{"formula": "LaY3Te4", "sg": "No. 65", "case": "neutral lanthanum-on-yttrium antisite defect (La_Y) (site 1 of 2), 32 atoms per supercell, pure elements as reference", "xc": "PBEsol", "formation energy [eV]": -0.21}
{"formula": "CeRu4P12", "sg": "Im-3", "case": "neutral P vacancy, 34-atom cell, from the pure elements", "xc": "PET-OMat-S+D3(BJ) (machine-learned potential)", "formation energy [eV]": 3.67}
{"formula": "Bi3TeS2", "sg": "No. 164", "case": "neutral bismuth monovacancy (V_Bi) (next to 6 S), 48 atoms per supercell, pure elements as reference", "xc": "LDA", "remark": "doubtful: it includes the strain energy of another functional's geometry", "formation energy [eV]": 3.00}
{"formula": "AuCu2GaS4", "sg": "No. 121", "case": "neutral sulfur self-interstitial (S_i), 32 atoms per supercell, pure elements as reference", "xc": "r²SCAN+SOC", "remark": "doubtful: it includes the strain energy of another functional's geometry", "formation energy [eV]": 1.34}
{"formula": "HfSnSSe3", "case": "neutral Se vacancy (site 2 of 3) in a sheet, 24-atom cell, from the pure elements", "xc": "MS1", "remark": "doubtful: it includes the strain energy of another functional's geometry", "formation energy [eV]": 0.96}
{"formula": "Ti3AsN", "sg": "No. 63", "case": "neutral nitrogen-on-arsenic antisite defect (N_As), 30 atoms per supercell, pure elements as reference", "xc": "PET-OMAD-S (machine-learned potential)", "formation energy [eV]": 0.85}
{"formula": "MgPb3Se2Te2", "sg": "No. 160", "case": "neutral lead-on-tellurium antisite defect (Pb_Te) (next to 6 Pb), 32 atoms per supercell, pure elements as reference", "xc": "r²SCAN+rVV10", "formation energy [eV]": 2.52}
{"formula": "La2H2Cl3I", "sg": "No. 156", "case": "neutral chlorine self-interstitial (Cl_i), 32 atoms per supercell, pure elements as reference", "xc": "rVV10", "formation energy [eV]": 1.04}
{"formula": "PdAgCu4Sn2", "sg": "Pm", "case": "neutral Sn-on-Pd antisite, 32-atom cell, from the pure elements", "xc": "PET-OMat-S (machine-learned potential)", "formation energy [eV]": 1.85}
{"formula": "Pt5Cu3", "sg": "No. 166", "case": "neutral platinum monovacancy (V_Pt) (site 1 of 3), Cu-rich environment, 32 atoms per supercell", "xc": "PBEsol", "remark": "doubtful", "formation energy [eV]": 1.46}
{"formula": "Cr3HfTi2N6", "sg": "No. 156", "case": "neutral nitrogen monovacancy (V_N) (site 4 of 6), 48 atoms per supercell, pure elements as reference", "xc": "PBEsol", "formation energy [eV]": 2.12}
{"formula": "TiRhPdCu", "sg": "No. 47", "case": "neutral titanium monovacancy (V_Ti), 32 atoms per supercell, pure elements as reference", "xc": "SOGGA11", "remark": "doubtful: it includes the strain energy of another functional's geometry", "formation energy [eV]": 2.59}
{"formula": "Ti2CrIr", "sg": "P4/mmm", "case": "neutral Ti-on-Ir antisite, 32-atom cell, from the pure elements", "xc": "PBEsol", "formation energy [eV]": 2.36}
{"formula": "InAl6P4As3", "sg": "No. 160", "case": "neutral interstitial hydrogen atom (H_i), 42 atoms per supercell, pure elements as reference", "xc": "HSE06", "remark": "doubtful: it includes the strain energy of another functional's geometry", "formation energy [eV]": 2.20}
{"formula": "InGaAlSb3", "sg": "No. 156", "case": "neutral indium monovacancy (V_In) (site 2 of 2), 36 atoms per supercell, pure elements as reference", "xc": "SevenNet-0 (machine-learned potential)", "formation energy [eV]": 1.11}
{"formula": "CsVI3", "sg": "P63/mmc", "case": "neutral I vacancy, 30-atom cell, from the pure elements", "xc": "PBEsol", "remark": "not the ground state", "formation energy [eV]": 2.85}